{"compound": "Ba5In", "space_group": "P4/mmm", "system": "-2.4% isotropic strain within the (100) plane", "method": "r²SCAN+SOC", "density of states within about 0.2 eV of the Fermi level [states/eV per atom]": 1.440, "energy relative to the unstrained cell [meV/atom]": 5.203, "mean in-plane stress, positive in tension [GPa]": -0.609}
{"compound": "ZrPdNiSn", "space_group": "F-43m", "method": "HSEsol", "density of states within about 0.2 eV of the Fermi level [states/eV per atom]": 0.323, "mean Fermi velocity [10⁵ m/s]": 5.919}
{"compound": "TiPtNiZn", "space_group": "I-4m2", "system": "-1.5% axial strain in the [100] direction", "method": "DFT (PBEsol)", "remark": "doubtful: the average over energy may be far from the value at the Fermi level itself, and can even change the other way", "density of states within about 0.2 eV of the Fermi level [states/eV per atom]": 0.652}
{"compound": "Ti2IrGe5", "space_group": "C222", "method": "r2SCAN meta-GGA", "density of states within about 0.2 eV of the Fermi level [states/eV per atom]": 0.460}
{"compound": "Co4HfNbSi4", "space_group": "Cmmm", "system": "uniaxial ε_[100] = +2.4%, ε⊥ = 0", "method": "rSCAN", "density of states within about 0.2 eV of the Fermi level [states/eV per atom]": 0.468}
{"compound": "CoNi2Zn3", "space_group": "P4/mmm", "method": "r2SCAN meta-GGA", "density of states within about 0.2 eV of the Fermi level [states/eV per atom]": 0.432}
{"compound": "InVSe2", "space_group": "P-6m2", "system": "+1.5% shear strain between [0001] and [1-100]", "method": "DFT-LDA", "density of states within about 0.2 eV of the Fermi level [states/eV per atom]": 0.559, "mean Fermi velocity [10⁵ m/s]": 3.491}
{"compound": "Ta2TiWSi4", "space_group": "Pmm2", "method": "r2SCAN meta-GGA", "density of states within about 0.2 eV of the Fermi level [states/eV per atom]": 0.402}
{"compound": "HfAu5Al", "space_group": "P4/mmm", "system": "in the unit cell of HfPt5Al", "method": "r2SCAN meta-GGA", "density of states within about 0.2 eV of the Fermi level [states/eV per atom]": 0.521}
{"compound": "InCu2Bi", "space_group": "Pmmn", "method": "r²SCAN+SOC", "density of states within about 0.2 eV of the Fermi level [states/eV per atom]": 0.338}
{"compound": "Ti3Zn2Al", "space_group": "P4/mmm", "method": "LAK", "density of states within about 0.2 eV of the Fermi level [states/eV per atom]": 0.957}
{"compound": "ordered CaHf0.5Zr0.5Sb0.5P1.5", "space_group": "Pm", "system": "under 4 GPa pressure", "method": "r²SCAN+rVV10", "density of states within about 0.2 eV of the Fermi level [states/eV per atom]": 0.149}
{"compound": "HfAlC2", "space_group": "P4/mmm", "system": "+1.2% axial strain in the [001] direction", "method": "HSE06 hybrid DFT", "density of states within about 0.2 eV of the Fermi level [states/eV per atom]": 0.511, "mean Fermi velocity [10⁵ m/s]": 4.700, "energy relative to the unstrained cell [meV/atom]": 1.714, "uniaxial stress, positive in tension [GPa]": 3.817}
{"compound": "alpha-ThSi2-type LaGe2", "system": "+1.5% axial strain in the [001] direction", "method": "HSEsol", "remark": "doubtful", "density of states within about 0.2 eV of the Fermi level [states/eV per atom]": 0.281}
{"compound": "ZnLaYAl", "space_group": "F-43m", "method": "r²SCAN-L", "density of states within about 0.2 eV of the Fermi level [states/eV per atom]": 0.748, "mean Fermi velocity [10⁵ m/s]": 3.134}
{"compound": "VMo3N4", "space_group": "P-6m2", "method": "r2SCAN meta-GGA", "density of states within about 0.2 eV of the Fermi level [states/eV per atom]": 0.348}
{"compound": "Sc3Au2Cu", "space_group": "P4/mmm", "method": "mBEEF", "density of states within about 0.2 eV of the Fermi level [states/eV per atom]": 0.617}
{"compound": "Mg4ZrAg", "space_group": "P4/mmm", "method": "SCAN+rVV10", "density of states within about 0.2 eV of the Fermi level [states/eV per atom]": 0.501}
{"compound": "MoN", "space_group": "P63/mmc", "method": "rev-vdW-DF2", "density of states within about 0.2 eV of the Fermi level [states/eV per atom]": 0.387}
{"compound": "TaPd", "space_group": "P4/nmm", "system": "+1.5% isotropic strain within the (001) plane", "method": "DFT-LDA", "density of states within about 0.2 eV of the Fermi level [states/eV per atom]": 0.594, "mean Fermi velocity [10⁵ m/s]": 4.258}
{"compound": "ScPdPtSn", "space_group": "F-43m", "method": "WC", "density of states within about 0.2 eV of the Fermi level [states/eV per atom]": 0.486, "mean Fermi velocity [10⁵ m/s]": 5.513}
{"compound": "MoP4", "space_group": "C2/m", "method": "DFT-LDA", "density of states within about 0.2 eV of the Fermi level [states/eV per atom]": 0.335}
{"compound": "A15 Cr3Pt", "space_group": "Pm-3n", "method": "AM05", "density of states within about 0.2 eV of the Fermi level [states/eV per atom]": 1.451}
{"compound": "Sc3InO", "space_group": "Pm-3m", "method": "HSE06 hybrid DFT", "density of states within about 0.2 eV of the Fermi level [states/eV per atom]": 0.497}